Simulation summary

Formula, Case, Method, Remark, "Highest occupied level of the slab (before the step, relative to vacuum) [eV]", "Lowest unoccupied level of the slab (before the step, relative to vacuum) [eV]", "Highest occupied level of the slab (after the step, with any gaseous product gone, relative to vacuum) [eV]"
amorphous SiO2 slab carrying 4.1 F atoms per nm² of surface, "etch step (*O)SiF3 + CHF3(g) → *OCHF2 + SiF4(g) (CHF3 breaking the last Si-O back bond; once the site has reacted with 1 HF), four-coordinate Si site, Si-F = 1.56/1.57/1.57 Å and Si-O = 1.61 Å in the initial state, 1.61 Å bond dissociates, 1.45 nm² periodic cell", r2SCAN+rVV10, "one edge is a state of the slab's back; one patch of a glass that a learned potential made; one site of one small amorphous model; the surface is metastable, as it has a lower form", -8.87, -2.41, -8.96